Simulation summary

| crystal | symmetry | functional | result |
|---|---|---|---|
| C₁₁H₁₆O₆ | P2₁, #4 | r2SCAN+SOC | spin splitting of the valence band 0.00 meV; conduction-band spin splitting 0.00 meV |
| FrSr₂AtO₆ | R3, #146 | r2SCAN+SOC | spin splitting of the valence band 46 meV; conduction-band spin splitting 3 meV; spin-splitting coefficient α for conduction electrons 0.12 eV Å |
| Cs4PdGe2O7 | P-1 | r2SCAN+SOC | spin splitting of the valence band 0.00 meV; spin-splitting coefficient αVB 0.00 eV Å; conduction-band spin splitting 0.00 meV; spin-splitting coefficient α for conduction electrons 0.00 eV Å |
| C₈H₈N₂O₂ | P1̄, #2 | r2SCAN+SOC | spin splitting of the valence band 0.00 meV; spin-splitting coefficient αVB 0.00 eV Å; conduction-band spin splitting 0.00 meV; spin-splitting coefficient α for conduction electrons 0.00 eV Å |
| LaCuSnSe₃ | P2₁/m, #11 | r2SCAN+SOC | spin splitting of the valence band 0.00 meV; spin-splitting coefficient αVB 0.00 eV Å; conduction-band spin splitting 0.00 meV; spin-splitting coefficient α for conduction electrons 0.00 eV Å |
| Rb5Li6B11O22 | C2 | r2SCAN+SOC | spin splitting of the valence band 1 meV; conduction-band spin splitting 0.00 meV |
| Cs₆SI₂Br₂ | C2/m, #12 | r2SCAN+SOC | spin splitting of the valence band 0.00 meV; spin-splitting coefficient αVB 0.00 eV Å; conduction-band spin splitting 0.00 meV; spin-splitting coefficient α for conduction electrons 0.00 eV Å |
| AgPaCl6 | C2/m | r2SCAN+SOC | spin splitting of the valence band 0.00 meV; spin-splitting coefficient αVB 0.00 eV Å; conduction-band spin splitting 0.00 meV; spin-splitting coefficient α for conduction electrons 0.00 eV Å |
| LiCuSe | Pnma, #62 | r2SCAN+SOC | spin splitting of the valence band 0.00 meV; spin-splitting coefficient αVB 0.00 eV Å; conduction-band spin splitting 0.00 meV; spin-splitting coefficient α for conduction electrons 0.00 eV Å |
| Ba₂Zn₂Sb₂O | P6₃/mmc, #194 | r2SCAN+SOC | spin splitting of the valence band 0.00 meV; spin-splitting coefficient αVB 0.00 eV Å; conduction-band spin splitting 0.00 meV; spin-splitting coefficient α for conduction electrons 0.00 eV Å |
| C12H8ClNO5S | P-1 | r2SCAN+SOC | spin splitting of the valence band 0.00 meV; spin-splitting coefficient αVB 0.00 eV Å; conduction-band spin splitting 0.00 meV; spin-splitting coefficient α for conduction electrons 0.00 eV Å |
| Ca₂Al(SO₄)₂ClF₂·4H₂O | I4/m, #87 | r2SCAN+SOC | spin splitting of the valence band 0.00 meV; spin-splitting coefficient αVB 0.00 eV Å; conduction-band spin splitting 0.00 meV; spin-splitting coefficient α for conduction electrons 0.00 eV Å |
| K₄Mg₃F₁₀ | I4/mmm, #139 | r2SCAN+SOC | spin splitting of the valence band 0.00 meV; spin-splitting coefficient αVB 0.00 eV Å; conduction-band spin splitting 0.00 meV; spin-splitting coefficient α for conduction electrons 0.00 eV Å |
| CH3Cl | Cmc21 | r2SCAN+SOC | spin splitting of the valence band 11 meV; conduction-band spin splitting 5 meV |
| CsP₁₅ | P1̄, #2 | r2SCAN+SOC | spin splitting of the valence band 0.00 meV; spin-splitting coefficient αVB 0.00 eV Å; conduction-band spin splitting 0.00 meV; spin-splitting coefficient α for conduction electrons 0.00 eV Å |
| cesium indium diphosphate | P2₁/c, #14 | r2SCAN+SOC | spin splitting of the valence band 0.00 meV; spin-splitting coefficient αVB 0.00 eV Å; conduction-band spin splitting 0.00 meV; spin-splitting coefficient α for conduction electrons 0.00 eV Å |